{"compound": "(001) SrTiO3/SrZrO3 perovskite SL", "system": "stacking 1/3, all stresses relaxed, Pc structure, pc axes, a no longer than b", "method": "LDA", "remark": "not checked against measurements; the cell is polar, so this may be a frozen ferroelectric's response; omits the quantum motion that keeps real SrTiO3 non-polar", "polarization P from ionic displacements and formal charges [μC cm⁻²]": 6.9}
{"compound": "SrZrO3 perovskite with 2 Nb on Zr sites and 1 strontium vacancy per 8 f.u.", "system": "lowest-energy configuration found, zero stress, space group P1, pseudocubic axes with a ≤ b ≤ c", "method": "PBEsol", "remark": "not checked against measurements; the cell is polar, so this may be a frozen ferroelectric's response; includes local shifts around the defects", "polarization P from ionic displacements and formal charges [μC cm⁻²]": 5.3}
{"compound": "anatase TiO2 with 2 La for Ti and 1 W for Ti in 16 formula units", "system": "lowest arrangement found, stress-free, space group P1, the ideal anatase cell's axes a ≤ b", "method": "PBEsol", "remark": "not checked against measurements; the cell is polar, so this may be a frozen ferroelectric's response; includes local shifts around the defects", "polarization P from ionic displacements and formal charges [μC cm⁻²]": 4.7}
{"compound": "perovskite BaZrO3 with 1 Ba for Zr and 1 O vacancy in 8 formula units", "system": "lowest arrangement found, stress-free, space group P1, pseudocubic axes a ≤ b ≤ c", "method": "r²SCAN+rVV10", "remark": "not checked against measurements; the cell is polar, so this may be a frozen ferroelectric's response; includes local shifts around the defects", "polarization P from ionic displacements and formal charges [μC cm⁻²]": 19.2}